Q: What does HSE06 give for RbAmO2F2 (R-3m) (ε_biax = +2.25% in the (11-20) plane, all other strains zero)?
A: The largest atomic spin magnetic moment is 3.526 μ_B.

Q: What does r2SCAN give for cubic perovskite AgNiF3?
A: The largest atomic spin magnetic moment is 1.707 μ_B.